| crystal | space group | case | theory | remark | result |
|---|---|---|---|---|---|
| 4H-SiC | - | Si interstitial, 4H host, defect of charge -2 at the Si site having 4 C atoms between 1.88 and 1.89 Å away | r²SCAN | such values missed their lab check; the frozen core may make Si's shifts 10 to 20% too large | initial-state Si 2p ΔBE referenced to the defect-free host (1 atom, distance to defect center 1.0 Å, algebraic minimum over 2 nonequivalent sites at that distance) -2.75 eV; initial-state Si 2p core-level binding energy shift relative to the pristine crystal for an atom 1.0 Å from the defect center (higher value of 2 inequivalent site types at that distance) -2.64 eV; Si 2p binding-energy shift from the defect-free crystal in the initial-state approximation (average of 2 atoms 2.7 Å from the defect center) -0.69 eV; Si 2p binding-energy shift from the defect-free crystal in the initial-state approximation (average of 2 atoms 3.1 Å from the defect center) -0.79 eV; initial-state Si 2p ΔBE referenced to the defect-free host (1 atom, distance to defect center 3.2 Å, algebraic minimum over 2 nonequivalent sites at that distance) -0.88 eV; Si 2p BE(defective) − BE(pristine), initial state only, 2-atom mean for the higher-valued of 2 kinds of site at 3.2 Å from the defect centre -0.65 eV |
| α-quartz SiO2 | P3221 | B on Si's site next to interstitial H, charge 0 | r²SCAN | such values missed their lab check | Si 2p binding-energy shift from the defect-free crystal in the initial-state approximation (average of 2 atoms 4.1 Å from the defect center) 0.15 eV; initial-state O 1s core-level shift ΔEB with respect to the perfect crystal for the atom at 4.2 Å from the defect centre 0.03 eV; initial-state O 1s core-level shift ΔEB with respect to the perfect crystal for the atom at 5.2 Å from the defect centre 0.11 eV |